Within DFT (PBE), BaPbTi2O6 (Amm2) (-0.75% biaxial strain in the (001) plane) is found to have a mean electron effective mass of 0.83 electron masses.
YSi2NbO8 (I-4m2, no. 119) was studied in RPBE, where its mean electron effective mass equals 2.33 electron masses.
Within r2SCAN meta-GGA, Rb2KAsF6 (Fm-3m, no. 225) (remark: doubtful) is found to have a mean electron effective mass of 1.31 electron masses.
ordered PbSn2S0.5Se2.5 (Cm, no. 8) was studied in r2SCAN meta-GGA (remark: doubtful: the gap is so narrow that the bands may be inverted), where its mean electron effective mass equals 0.19 electron masses.
SrPbTi2O6 (P4/mmm, no. 123) was studied in vdW-DF-cx (remark: doubtful), where its mean electron effective mass equals 0.61 electron masses.
Within AM05, cubic calcium fluoride (+1% (111) biaxial strain, out-of-plane dimension fixed) is found to have a mean electron effective mass of 0.55 electron masses.
Within rSCAN, InAlO3 (P63/mmc, no. 194) (at p = 1.5 GPa) is found to have a mean electron effective mass of 0.30 electron masses.
Within DFT (PBEsol), Cs3ZnBr5 (I4/mcm, no. 140) (-4.5% (001) biaxial strain, out-of-plane dimension fixed) is found to have a mean electron effective mass of 0.37 electron masses.
Within rSCAN, yttrium oxytungstate (Y2WO6) (Cmce, no. 64) (in the unit cell of Bi2WO6) (remark: doubtful) is found to have a mean electron effective mass of 0.45 electron masses.
Tl2InI3 (Cmmm) (at 3 GPa) was studied in DFT (PBEsol) (remark: doubtful: the gap is so narrow that the bands may be inverted), where its mean electron effective mass equals 0.24 electron masses.
Within DFT (PBE), AlGe2TaO6 (Fm-3m) (at 5 GPa) is found to have a mean electron effective mass of 0.27 electron masses.
tin dioxide (SnO2) (P42/nmc, no. 137) was studied in SCAN, where its mean electron effective mass equals 0.18 electron masses. Experiment gives SnO2 (P42/mnm) an electron mass of 0.3 m_e (density-of-states).
antifluorite lithium selenide (Fm-3m, no. 225) was studied in DFT (PBEsol), where its mean electron effective mass equals 0.37 electron masses.
SnGeSi2O8 (C2) was studied in DFT (PBEsol), where its mean electron effective mass equals 0.58 electron masses.
KScHf2O6 (Amm2, no. 38) was studied in DFT (PBEsol) (remark: doubtful), where its mean electron effective mass equals 1.86 electron masses.
hafnium silicate (HfSiO4) (P-421m, no. 113) was studied in DFT (PBE), where its mean electron effective mass equals 1.61 electron masses.
YPbPI2 (P-6m2, no. 187) was studied in PBE+D3(BJ), where its mean electron effective mass equals 1.05 electron masses.
Within optB88-vdW, Ba2BiTaO6 (R-3, no. 148) (+1% strain applied along the [0001] axis) is found to have a mean electron effective mass of 0.47 electron masses.
ordered Ba0.5Sr0.5ZrO3 (Fm-3m, no. 225) was studied in DFT (PBEsol), where its mean electron effective mass equals 0.49 electron masses.
wurtzite GaP (P63mc) was studied in DFT (PBEsol), where its mean electron effective mass equals 0.18 electron masses. When GaP (F-43m) is measured, the electron mass is 0.25 m_e (n-type, cyclotron mass, B along [100], pulsed-field cyclotron resonance).
Within DFT (PBE), ordered Mg0.5Hg0.25Zn0.25S (Cm, no. 8) is found to have a mean electron effective mass of 0.18 electron masses.
Within revPBE, zinc selenide (ZnSe) (P3m1, no. 156) is found to have a mean electron effective mass of 0.11 electron masses. Experimentally, ZnSe (F-43m) has an electron mass of 0.16 m_e (298 K, density-of-states).
ordered GeS0.25Se0.5Te0.25 (Pm, no. 6) was studied in GLLB-SC, where its mean electron effective mass equals 0.29 electron masses.
Within DFT (PBE), Ba3SiSe (P3m1, no. 156) (remark: doubtful) is found to have a mean electron effective mass of 0.54 electron masses.
wurtzite aluminum nitride (P63mc, no. 186) was studied in PW91, where its mean electron effective mass equals 0.30 electron masses.
Within revPBE+D3(BJ), LiGaSn2O6 (R3, no. 146) is found to have a mean electron effective mass of 0.25 electron masses.
MgGeN2 (P3m1) was studied in MS2, where its mean electron effective mass equals 0.12 electron masses.
Lu2GaScO6 (P-6m2) (+3% shear strain between [11-20] and [1-100]) was studied in DFT-LDA, where its mean electron effective mass equals 0.85 electron masses.
Within DFT (PBE), CdZn3S3Se (Cm) is found to have a mean electron effective mass of 0.14 electron masses.
Within DFT (PBEsol), YLuSi2O7 (C2, no. 5) (+1.6% strain applied along the [001] axis) is found to have a mean electron effective mass of 0.47 electron masses.
YLuAl2O6 (P-3m1, no. 164) (+1.6% (10-10) biaxial strain, out-of-plane dimension fixed) was studied in DFT (PBE), where its mean electron effective mass equals 0.37 electron masses.
Within DFT (PBEsol), LuInGaAlO6 (Cm) (+2.4% uniaxial strain along [010], other dimensions held) is found to have a mean electron effective mass of 0.27 electron masses.